Relaxed structures from a DFT study of Si on Hf's site next to Ti on Hf's site in HfO2 (P21/c)

They can include metastable forms, forms that only their symmetry keeps from distorting, and reference structures, such as a clean host or a free molecule. Many lattices were held, and may come from another functional. Learned potentials proposed many of the starting structures, and made any amorphous part.

A supercell with the defect (30 Hf, 64 O, 1 Si and 1 Ti atoms, charge -1, net moment 1 μB), relaxed in r2SCAN:
96
Lattice="1.7293 0 -10.4475 9.3624 0 5.2101 -5.1136 -10.3633 0.0068" pbc="T T T"
O -1.352 -8.657 -9.642
Hf 0.414 -2.341 -9.366
Ti -2.548 -10.128 -8.994
O 4.088 -1.054 -8.691
O -0.783 -6.046 -8.629
O 1.138 -8.894 -8
O 1.049 -3.841 -7.955
O 1.542 -6.454 -7.701
O 1.527 -1.355 -7.724
O 6.18 -1.151 -7.513
Si 4.579 -0.599 -7.177
O -1.521 -9.639 -7.059
O 3.392 -4.264 -7.079
Hf 5.067 -5.419 -6.75
Hf -0.018 -5.389 -6.742
Hf -2.834 -8.051 -6.338
Hf 2.141 -8.025 -6.297
Hf 2.164 -2.814 -6.342
Hf 7.233 -2.752 -6.248
O -1.163 -6.936 -6.057
O 3.972 -1.673 -6.092
O 3.89 -6.878 -6.017
O 5.702 -9.086 -5.377
O 0.622 -3.896 -5.35
O 5.71 -3.946 -5.335
O 0.696 -9.045 -5.22
O 1.116 -6.397 -5.109
O 6.234 -6.438 -5.127
O 1.119 -1.253 -5.123
O 6.323 -1.403 -4.889
O 2.96 -3.448 -4.479
O -2.151 -8.662 -4.445
O 3.014 -8.688 -4.425
O 8.073 -3.499 -4.448
Hf 4.682 -7.582 -4.151
Hf -0.406 -7.593 -4.144
Hf -0.47 -2.347 -4.132
Hf 4.687 -2.348 -4.102
Hf -3.348 -10.145 -3.709
Hf 1.74 -10.137 -3.711
Hf 6.87 -4.962 -3.712
Hf 1.787 -4.946 -3.711
O 3.497 -6.057 -3.423
O -1.629 -6.05 -3.429
O 3.476 -0.874 -3.416
O 8.593 -0.873 -3.41
O 0.168 -9.033 -2.677
O 5.423 -9.045 -2.723
O 0.196 -3.843 -2.737
O 5.315 -3.832 -2.722
O 0.693 -6.516 -2.505
O 5.814 -6.532 -2.501
O 0.666 -1.328 -2.529
O 5.754 -1.314 -2.392
O -2.619 -9.493 -1.821
O 2.531 -9.455 -1.831
O 2.534 -4.29 -1.848
O 7.615 -4.294 -1.812
Hf 9.355 -0.213 -1.568
Hf -0.917 -5.403 -1.537
Hf 4.24 -5.424 -1.54
Hf 4.201 -0.213 -1.495
Hf 1.316 -7.996 -1.093
Hf 1.299 -2.819 -1.109
Hf 6.441 -2.808 -1.066
O -2.082 -6.909 -0.822
O 3.037 -6.884 -0.801
O 3.026 -1.729 -0.81
O 8.141 -1.683 -0.789
O -0.249 -9.116 -0.113
O 4.904 -9.104 -0.146
O -0.255 -3.935 -0.125
O 4.865 -3.943 -0.11
O 0.23 -6.455 0.11
O 5.397 -6.466 0.085
O 0.224 -1.274 0.062
O 5.311 -1.277 0.246
O 2.082 -3.551 0.726
O 2.089 -8.67 0.782
O 7.197 -3.473 0.794
Hf -1.361 -7.557 1.097
Hf 3.811 -7.553 1.062
Hf 3.745 -2.436 1.057
Hf 0.867 -4.992 1.514
Hf 6.023 -4.969 1.536
Hf 0.857 -10.073 1.564
O 2.607 -6.07 1.804
O 7.652 -0.915 1.844
O 4.436 -9.034 2.467
O 4.469 -3.776 2.498
O 4.917 -6.507 2.707
O 1.647 -9.48 3.417
O 6.738 -4.293 3.415
Hf 8.464 -0.219 3.694
Hf 5.562 -8.009 4.136
O 7.23 -1.684 4.418

A supercell with the defect (30 Hf, 64 O, 1 Si and 1 Ti atoms, charge -1, net moment 1 μB), relaxed in HSE06:
96
Lattice="1.7293 0 -10.4475 9.3624 0 5.2101 -5.1136 -10.3633 0.0068" pbc="T T T"
O -1.334 -8.669 -9.661
Hf 0.406 -2.342 -9.364
Ti -2.539 -10.129 -8.994
O 4.064 -1.094 -8.676
O -0.791 -6.06 -8.615
O 1.17 -8.879 -8.017
O 1.058 -3.844 -7.961
O 1.534 -6.444 -7.692
O 1.506 -1.36 -7.712
O 6.156 -1.15 -7.501
Si 4.562 -0.62 -7.176
O -1.51 -9.646 -7.074
O 3.398 -4.254 -7.092
Hf -0.022 -5.39 -6.742
Hf 5.061 -5.42 -6.749
Hf -2.834 -8.05 -6.335
Hf 2.15 -8.023 -6.3
Hf 2.162 -2.819 -6.341
Hf 7.231 -2.75 -6.239
O 3.956 -1.672 -6.074
O -1.172 -6.928 -6.045
O 3.886 -6.865 -6.002
O 5.719 -9.086 -5.38
O 0.629 -3.894 -5.357
O 5.718 -3.948 -5.338
O 0.714 -9.027 -5.215
O 1.104 -6.393 -5.103
O 6.226 -6.441 -5.121
O 1.108 -1.255 -5.113
O 6.313 -1.409 -4.873
O -2.141 -8.677 -4.46
O 2.964 -3.46 -4.49
O 8.077 -3.511 -4.461
O 3.035 -8.71 -4.447
Hf 4.68 -7.584 -4.152
Hf -0.408 -7.593 -4.146
Hf 4.681 -2.351 -4.095
Hf -0.474 -2.345 -4.129
Hf -3.344 -10.144 -3.706
Hf 1.747 -10.133 -3.714
Hf 6.874 -4.964 -3.71
Hf 1.791 -4.945 -3.71
O -1.636 -6.057 -3.416
O 3.488 -6.073 -3.407
O 3.467 -0.886 -3.401
O 8.584 -0.887 -3.392
O 0.18 -9.036 -2.685
O 5.437 -9.043 -2.724
O 0.208 -3.842 -2.742
O 5.324 -3.836 -2.727
O 0.682 -6.515 -2.5
O 5.805 -6.528 -2.494
O 0.656 -1.324 -2.519
O 5.741 -1.317 -2.38
O 2.543 -9.435 -1.852
O 2.543 -4.277 -1.864
O -2.61 -9.479 -1.836
O 7.624 -4.28 -1.826
Hf 9.35 -0.214 -1.565
Hf -0.921 -5.4 -1.538
Hf 4.235 -5.423 -1.539
Hf 4.197 -0.212 -1.494
Hf 1.322 -7.994 -1.098
Hf 1.303 -2.82 -1.107
Hf 6.447 -2.809 -1.065
O -2.089 -6.892 -0.81
O 3.031 -6.868 -0.785
O 3.015 -1.714 -0.795
O 8.129 -1.665 -0.77
O -0.234 -9.111 -0.126
O 4.914 -9.103 -0.149
O -0.245 -3.933 -0.13
O 4.875 -3.939 -0.115
O 0.222 -6.455 0.116
O 5.388 -6.466 0.092
O 0.207 -1.277 0.07
O 5.297 -1.273 0.258
O 2.095 -3.571 0.707
O 2.105 -8.684 0.759
O 7.205 -3.483 0.781
Hf -1.361 -7.554 1.094
Hf 3.811 -7.549 1.063
Hf 3.741 -2.439 1.056
Hf 0.871 -4.993 1.515
Hf 6.029 -4.964 1.54
Hf 0.872 -10.063 1.554
O 2.598 -6.086 1.821
O 7.645 -0.929 1.862
O 4.448 -9.032 2.462
O 4.48 -3.771 2.495
O 4.907 -6.5 2.713
O 1.66 -9.464 3.397
O 6.747 -4.278 3.403
Hf 8.459 -0.219 3.697
Hf 5.569 -8.006 4.138
O 7.215 -1.666 4.438

A supercell with the defect (30 Hf, 64 O, 1 Si and 1 Ti atoms, charge -1, net moment 1 μB), relaxed in PBEsol:
96
Lattice="1.7293 0 -10.4475 9.3624 0 5.2101 -5.1136 -10.3633 0.0068" pbc="T T T"
O -1.361 -8.663 -9.638
Hf 0.424 -2.328 -9.366
Ti -2.557 -10.121 -8.995
O 4.101 -1.022 -8.71
O -0.785 -6.049 -8.628
O 1.115 -8.916 -7.989
O 1.052 -3.838 -7.953
O 1.54 -6.467 -7.708
O 1.543 -1.346 -7.732
O 6.197 -1.17 -7.529
Si 4.594 -0.575 -7.181
O -1.556 -9.631 -7.072
O 3.391 -4.27 -7.075
Hf 5.069 -5.425 -6.75
Hf -0.015 -5.394 -6.742
Hf -2.842 -8.051 -6.337
Hf 2.136 -8.033 -6.296
Hf 2.167 -2.813 -6.344
Hf 7.237 -2.759 -6.249
O -1.165 -6.936 -6.055
O 3.976 -1.667 -6.096
O 3.889 -6.883 -6.018
O 5.701 -9.089 -5.369
O 0.626 -3.897 -5.349
O 5.714 -3.947 -5.333
O 0.687 -9.054 -5.223
O 1.116 -6.398 -5.111
O 6.232 -6.437 -5.129
O 1.118 -1.252 -5.127
O 6.33 -1.399 -4.897
O 2.964 -3.442 -4.481
O -2.15 -8.66 -4.445
O 3.008 -8.685 -4.424
O 8.08 -3.496 -4.445
Hf 4.681 -7.577 -4.15
Hf -0.405 -7.587 -4.142
Hf -0.467 -2.345 -4.133
Hf 4.694 -2.341 -4.106
Hf -3.349 -10.141 -3.71
Hf 1.738 -10.135 -3.708
Hf 6.87 -4.956 -3.713
Hf 1.786 -4.938 -3.714
O -1.632 -6.053 -3.426
O 3.496 -6.054 -3.424
O 3.477 -0.871 -3.418
O 8.591 -0.872 -3.408
O 0.168 -9.032 -2.675
O 5.414 -9.049 -2.722
O 0.196 -3.844 -2.736
O 5.316 -3.831 -2.721
O 0.692 -6.517 -2.507
O 5.811 -6.534 -2.504
O 0.666 -1.329 -2.531
O 5.756 -1.317 -2.401
O -2.617 -9.496 -1.822
O 2.529 -9.46 -1.825
O 2.535 -4.293 -1.847
O 7.617 -4.299 -1.812
Hf 9.359 -0.218 -1.568
Hf -0.915 -5.41 -1.535
Hf 4.241 -5.427 -1.539
Hf 4.203 -0.22 -1.494
Hf 1.313 -8.001 -1.092
Hf 1.298 -2.823 -1.109
Hf 6.44 -2.813 -1.068
O -2.086 -6.914 -0.817
O 3.035 -6.886 -0.801
O 3.029 -1.737 -0.815
O 8.142 -1.689 -0.792
O -0.252 -9.115 -0.108
O 4.901 -9.104 -0.142
O -0.252 -3.936 -0.122
O 4.865 -3.943 -0.107
O 0.226 -6.455 0.109
O 5.394 -6.464 0.083
O 0.24 -1.267 0.06
O 5.315 -1.275 0.234
O 2.081 -3.542 0.734
O 2.085 -8.665 0.786
O 7.198 -3.472 0.794
Hf -1.361 -7.558 1.1
Hf 3.811 -7.549 1.063
Hf 3.749 -2.428 1.059
Hf 0.865 -4.987 1.514
Hf 6.019 -4.965 1.535
Hf 0.855 -10.073 1.562
O 2.606 -6.067 1.803
O 7.652 -0.914 1.842
O 4.435 -9.035 2.471
O 4.47 -3.782 2.5
O 4.915 -6.512 2.705
O 1.645 -9.482 3.416
O 6.741 -4.295 3.416
Hf 8.468 -0.223 3.693
Hf 5.559 -8.016 4.136
O 7.238 -1.686 4.42

A supercell with the defect (30 Hf, 64 O, 1 Si and 1 Ti atoms, charge -1, net moment 1 μB), relaxed in RPBE:
96
Lattice="1.7293 0 -10.4475 9.3624 0 5.2101 -5.1136 -10.3633 0.0068" pbc="T T T"
O -1.39 -8.628 -9.612
Hf 0.429 -2.334 -9.372
Ti -2.559 -10.12 -8.983
O -0.762 -6.02 -8.661
O 4.161 -0.957 -8.728
O 1.041 -8.961 -7.963
O 1.043 -3.835 -7.948
O 1.553 -6.492 -7.72
O 1.566 -1.341 -7.746
O 6.246 -1.166 -7.533
Si 4.645 -0.521 -7.185
O -1.563 -9.625 -7.04
O 3.376 -4.291 -7.049
Hf 5.07 -5.425 -6.753
Hf -0.012 -5.388 -6.747
Hf -2.842 -8.045 -6.339
Hf 2.117 -8.041 -6.294
Hf 2.184 -2.794 -6.347
Hf 7.238 -2.758 -6.258
O -1.146 -6.955 -6.084
O 3.898 -6.913 -6.054
O 4.014 -1.656 -6.135
O 5.677 -9.093 -5.365
O 0.622 -3.898 -5.347
O 5.699 -3.947 -5.331
O 0.652 -9.096 -5.241
O 1.13 -6.404 -5.119
O 6.242 -6.432 -5.14
O 1.135 -1.247 -5.139
O 6.345 -1.391 -4.913
O 2.953 -3.411 -4.461
O -2.173 -8.632 -4.416
O 2.964 -8.643 -4.387
O 8.069 -3.476 -4.421
Hf 4.676 -7.579 -4.156
Hf -0.406 -7.594 -4.146
Hf -0.465 -2.351 -4.141
Hf 4.7 -2.335 -4.116
Hf -3.351 -10.144 -3.711
Hf 1.73 -10.143 -3.706
Hf 6.868 -4.958 -3.715
Hf 1.785 -4.94 -3.717
O -1.612 -6.033 -3.458
O 3.518 -6.019 -3.46
O 3.495 -0.844 -3.444
O 8.613 -0.842 -3.444
O 0.15 -9.027 -2.668
O 5.389 -9.042 -2.718
O 0.18 -3.843 -2.734
O 5.303 -3.823 -2.716
O 0.71 -6.519 -2.517
O 5.826 -6.535 -2.515
O 0.68 -1.334 -2.542
O 5.772 -1.312 -2.41
O -2.642 -9.528 -1.791
O 2.507 -9.491 -1.791
O 2.514 -4.319 -1.82
O 7.598 -4.328 -1.784
Hf 9.36 -0.212 -1.574
Hf -0.913 -5.41 -1.539
Hf 4.244 -5.423 -1.543
Hf 4.202 -0.219 -1.495
Hf 1.308 -7.998 -1.088
Hf 1.296 -2.817 -1.11
Hf 6.436 -2.81 -1.068
O -2.066 -6.947 -0.848
O 3.052 -6.916 -0.835
O 3.051 -1.767 -0.843
O 8.161 -1.718 -0.826
O -0.272 -9.123 -0.092
O 4.884 -9.107 -0.137
O 4.849 -3.951 -0.102
O -0.266 -3.94 -0.12
O 0.237 -6.455 0.101
O 5.409 -6.465 0.072
O 0.256 -1.262 0.053
O 5.331 -1.28 0.226
O 2.055 -8.641 0.823
O 2.054 -3.502 0.77
O 7.179 -3.451 0.82
Hf -1.367 -7.572 1.101
Hf 3.808 -7.558 1.059
Hf 3.751 -2.43 1.065
Hf 0.862 -4.993 1.512
Hf 6.016 -4.976 1.531
Hf 0.837 -10.092 1.575
O 2.627 -6.035 1.767
O 7.664 -0.891 1.811
O 4.416 -9.037 2.475
O 4.455 -3.785 2.505
O 4.928 -6.52 2.695
O 1.615 -9.512 3.446
O 6.722 -4.326 3.439
Hf 8.47 -0.22 3.687
Hf 5.553 -8.013 4.137
O 7.261 -1.719 4.381
